DFT results

the rhombohedral ZnNiBe$_6$ (11$\bar{2}$0) surface [No. 166] (thickness t = 5.5 Å) was studied in SG4 (remark: doubtful: it includes the strain energy of another functional's geometry), where its surface energy equals 1.96 J/m². Within HSE06@PBE, cubic YNaRbCsCl$_6$ [No. 216] is found to have a calculated band gap of 6.64 eV. A Nb$_{\mathrm{Hf}}$ center in orthorhombic Hf$_2$LaNaO$_6$ [No. 44] (1/8 substitution) was studied in hybrid DFT (HSE06) (remark: doubtful: it includes the strain energy of another functional's geometry), where its substitution energy equals 3.24 eV. Within HISS, the (100) surface of In4PAs3 [Pmn21] (6.4 Å film) is found to have an electron affinity of 4.35 eV. the orthorhombic ordered W$_{0.5}$Mo$_{0.5}$Ge$_2$ (0 1 0) surface [No. 65] (thickness t = 4.1 Å) was studied in hybrid DFT (HSE06) (remark: doubtful: it includes the strain energy of another functional's geometry), where its surface energy equals 1.78 J/m². Within optB88-vdW, the (100) surface of Zr4Ru [I4/m] (11.7 Å film) is found to have a work function of 3.85 eV. An Al$_{\mathrm{Ni}}$ center (11-fold site) in hexagonal SnNi$_2$ [No. 194] (1/24 substitution) was studied in DFT (r2SCAN), where its density of states within about 0.4 eV of the Fermi level equals 0.540 states/eV per atom. monoclinic NbHf$_2$VC$_4$ [No. 12] was studied in DFT (PBEsol), where its volume equals 11.0 Å³ per atom. A Pt$_{\mathrm{Au}}$ center (9-fold site) in tetragonal Au$_3$BaSi [No. 107] (1/15 substitution) was studied in hybrid DFT (HSE06), where its substitution energy equals -0.41 eV. Within DFT (r2SCAN), the cubic SnRuVTi (1 1 0) surface [No. 216] (thickness t = 11.1 Å) is found to have a work function of 4.34 eV. the orthorhombic Ga$_8$Co$_2$Mn (1 1 0) surface [No. 65] (thickness t = 19.2 Å) was studied in DFT (PBEsol), where its mean distance to the nearest neighbour equals 2.383 Å, its distance between the film's outermost nuclei equals 17.89 Å and its shortest distance between two atoms equals 2.345 Å. monoclinic scandium orthotantalate (ScTaO$_4$) [No. 4] was studied in DFT (r2SCAN), where its lattice constant a equals 5.021 Å, its lattice constant b equals 5.070 Å, its lattice constant c equals 5.232 Å, its density equals 7.329 g/cm³, its mean distance to the nearest neighbour equals 2.016 Å and its β of the conventional cell equals 99.49 °. A neutral Ru vacancy (site 2 of 2) in LaBiRu2O6 [R3] (30-atom cell) was studied in DFT (r2SCAN) (remark: doubtful: the average over energy may be far from the value at the Fermi level itself, and can even change the other way), where its density of states within about 0.4 eV of the Fermi level equals 0.697 states/eV per atom. The (101) surface of BaIn2Te4 [P4/nbm] (13.6 Å film) was studied in r²SCAN+D3(BJ)-ATM, where its calculated smallest direct gap equals 1.340 eV. tetragonal GaIn$_2$Te$_2$Se [No. 107] was studied in DFT (PBEsol), where its bulk modulus equals 53 GPa. Within DFT (PBEsol), the monoclinic Pt$_2$TaSe$_3$Te$_3$ (0 1 0) surface [No. 8] (thickness t = 3.8 Å) is found to have a surface energy of 0.38 J/m².